Calculated properties

(11-20) PdTe surface [R3m], 11.0 Å film
functional: r2SCAN+rVV10
remark: doubtful: it includes the strain energy of another functional's geometry
surface energy: 0.66 J/m2

Al<sub>4</sub>P<sub>3</sub>As [Pmm2], neutral As-site vacancy (VAs), 32-atom cell
functional: LDA
net spin moment of the cell: 0.926 μB
largest spin moment on one atom: 0.208 μB

Ta3Nb2Te4 [Cm]
functional: LDA
remark: doubtful: it includes the strain energy of another functional's geometry
energy of mixing from Nb5Te4 and Ta5Te4 in the I4/m structure: 17.04 meV/atom

Cu<sub>3</sub>Sn [P6<sub>3</sub>/mmc], Ni substitutional on Cu (NiCu), 1 in 18
functional: r²SCAN
density of states within about 0.4 eV of the Fermi level: 0.288 states/eV per atom

LiCu<sub>2</sub>AgZrSe<sub>4</sub> [P-42m]
functional: HSE06
density: 5.084 g/cm³
mean distance to the nearest neighbour: 2.541 Å
lattice constant a: 5.861 Å
lattice constant c: 6.171 Å
mean distance from Ag to its 4 nearest neighbours: 2.704 Å
mean distance from Cu to its 4 nearest neighbours: 2.498 Å

SrMgRh<sub>4</sub> [F-43m], neutral Rh-site vacancy (VRh), 24-atom cell
functional: mBEEF
density of states within about 0.4 eV of the Fermi level: 0.891 states/eV per atom

Ag2SnSe3 [Cm], V substituting for Sn, 1 in 6
functional: r2SCAN+rVV10
net spin moment of the cell: 1 μB
largest spin moment on one atom: 1.160 μB

BaBiO3 [P-1], Pb substituting for Bi (site 2 of 2), 1 in 6
functional: PET-OMAD-S (machine-learned potential)
substitution energy: 0.81 eV

Co<sub>2</sub>CuAgAl<sub>4</sub> [C222]
functional: r2SCAN+rVV10
volume: 12.8 Å³/atom

Nb2Te3 [C2/m]
functional: PBEsol
energy of formation: -0.48 eV/atom

SnGe<sub>6</sub>Si<sub>9</sub> [Pm], neutral H interstitial (H<sub>i</sub>), 32-atom cell
functional: HSE06
calculated widest gap near the Fermi level: 0.415 eV
calculated gap between filled and empty levels: 0.000 eV

TaAuAg, (110) slab, about 8 Å thick, with Cu for the outermost Ag
functional: PBEsol
work function: 4.52 eV

Hf<sub>2</sub>ZrRhAu<sub>2</sub>Al<sub>3</sub> [Amm2]
functional: HSE06
density of states within about 0.2 eV of the Fermi level: 0.335 states/eV per atom

SnSi<sub>6</sub>C [P3m1]
functional: PBEsol
remark: doubtful
density of states within about 0.4 eV of the Fermi level: 0.168 states/eV per atom

(0001) Fe<sub>7</sub>Co<sub>2</sub> surface [P-3m1], 21.8 Å film
functional: r²SCAN
work function: 3.69 eV

alpha-AgGaO<sub>2</sub> [R-3m], Au substitutional on Ga (AuGa), 1 in 7
functional: PBEsol+U
net spin moment of the cell: 2 μB
largest spin moment on one atom: 0.786 μB